First-principles data

With r2SCAN+rVV10, we obtain for Zn substituting for Pd in Sr2Pd2Ag (P4/mbm) (1 in 12) a D(E) averaged from about 0.4 eV below to about 0.4 eV above E_F of 0.418 states/eV per atom.
Calculations on the C_N defect (site 7 of 8) in NbZrHf₆N₈ (P3m1, trigonal) (12.5% C substitution) with vdW-DF-C09 yield a D(E) averaged from about 0.4 eV below to about 0.4 eV above E_F of 0.258 states/eV per atom.
Calculations on the Al_Ge defect (site 2 of 3) in ScGe₂ (C2/c, monoclinic) (1 out of 32) with DFT (LDA) yield a D(E) averaged from about 0.4 eV below to about 0.4 eV above E_F of 0.426 states/eV per atom.
With TM, we obtain for the V_Au⁰ defect in AgAu₂Ba₈P (P2/m, monoclinic) (24-atom simulation cell) a D(E) averaged from about 0.4 eV below to about 0.4 eV above E_F of 1.056 states/eV per atom.
With vdW-DF3-opt2, we obtain for YLa₅Sb₆ (C2/m, monoclinic) a D(E) averaged from about 0.4 eV below to about 0.4 eV above E_F of 0.187 states/eV per atom.
Calculations on Heusler AlNi₂Ti with hybrid DFT (HSE06) yield a D(E) averaged from about 0.4 eV below to about 0.4 eV above E_F of 0.545 states/eV per atom.
With DFT (r2SCAN), we obtain for SnRe₃S₄Te₄ (R3m, rhombohedral) a D(E) averaged from about 0.4 eV below to about 0.4 eV above E_F of 0.395 states/eV per atom.
Calculations on SnGa₂Co₂ (P-3m1, trigonal) with hybrid DFT (HSE06) yield a D(E) averaged from about 0.4 eV below to about 0.4 eV above E_F of 0.501 states/eV per atom.